Simulation summary

compound & space group & case & theory & result \\
\hline
Ru2RhPt & Pmma & 99Ru Mössbauer spectrum & r2SCAN & site-averaged isomer shift δIS (rel. to Ru metal) -0.03 mm/s \\
Sr2MnInTe5 & Cmc21 & - & r2SCAN+rVV10 & magnitude of ms(Mn) with SOC 4.22 μ_B; total ms (with SOC) 4.10 μB per formula unit \\
C12H13NO3S & P2_1 & - & r2SCAN+rVV10 & calculated Eg (direct) 3.94 eV \\
Ra3Hf2O7 & I4/mmm & - & r2SCAN shifted to the HSE06 gap & optical absorption edge at 1 μm⁻¹ (direct transitions only) 5.30 eV; calculated offset of the absorption onset above the band gap 0.15 eV; optical absorption edge at 10 μm⁻¹ (direct transitions only) 6.00 eV; coefficient of direct absorption for 589 nm light 0.00 per μm; η_max of an ideal 0.5 μm thick solar cell (direct transitions only) 0.0 % \\
CaPtGa2Al & Imm2 & - & r2SCAN & Pt 5d orbital occupancy per atom 9.1; occupied Pt 5d band center relative to the Fermi level -3.79 eV; Ga 4s orbital occupancy per atom 1.2; occupied Ga 4s band center relative to the Fermi level -6.60 eV; Ga 4p orbital occupancy per atom 2.4; occupied Ga 4p band center relative to the Fermi level -3.18 eV \\
ordered Sr0.25Ca0.75CO3 & R32 & - & r2SCAN & me* in the ab plane 1.2 m₀; electron mass parallel to the c-axis 3.2 m₀ \\
Ba2AlCrTe5 & Cmc2_1 & - & r2SCAN+rVV10 & minimum Al–Te interatomic distance 2.55 Å; minimum Cr–Te interatomic distance 2.76 Å; minimum Ba–Te interatomic distance 3.41 Å \\
HfPd5Al4 & P4/mmm & - & r2SCAN & modulus of rigidity (G) 52.7 GPa; Young's modulus E 143 GPa; Poisson coefficient 0.36; mass per unit volume 9.11 g/cm3; bulk modulus 167 GPa; Ranganathan–Ostoja-Starzewski anisotropy index 2.1 \\
Sr4CaS5 & I4/mmm & - & r2SCAN+rVV10 shifted to the HSE06 gap & refractive index in the long-wavelength limit 2.09; high-frequency dielectric constant 4.36; real refractive index (589 nm) 2.17; birefringence in the long-wavelength limit 0.002; Δn at 589 nm 0.002; Abbe number 19 \\
Rb2PdBr3F & Amm2 & - & r2SCAN+rVV10 shifted to the HSE06 gap & refractive index at 589 nm for light polarized along a 1.67; nb(589 nm) 2.03; refractive index along the c axis at 589 nm 1.89 \\
LaPtZnGe2 & I-4m2 & - & r2SCAN & CIELAB lightness L* 76; color coordinate a* 0.00; b* coordinate in CIELAB colour space -1; CIELAB chroma C* 1 \\
Y6BiS4 & Cmcm & - & r2SCAN & mean Y Bader volume 17.4 Å³; mean Bi Bader volume 44.2 Å³; mean S Bader volume 27.3 Å³ \\
barium manganese tetrafluoride (BaMnF4) & I4_1/amd & - & r2SCAN+U & mean Bader effective charge QB of Ba 1.75 e; mean Bader effective charge QB of Mn 1.59 e; mean Bader effective charge QB of F -0.83 e \\
RhIr2Sn4 & R-3m & - & r2SCAN & reflectance at a wavelength of 450 nm 44 %; reflectance at a wavelength of 550 nm 45 %; reflectance at a wavelength of 633 nm 51 %; reflectance at a wavelength of 650 nm 51 % \\
LaPdZnSi2 & I-4m2 & - & r2SCAN & principal EFG component Vzz at the Si site 1.79 ×10²¹ V/m²; electric field gradient asymmetry η at the silicon nucleus 0.58 \\
SrPd3Ag2 & P6/mmm & - & r2SCAN & magnitude of e²qQ/h at the Pd site 89.7 MHz; frequency of the uppermost Pd NQR line 23.9 MHz; principal EFG component Vzz at the Ag site -11.6 ×10²¹ V/m²; electric field gradient asymmetry η at the silver nucleus 0.00 \\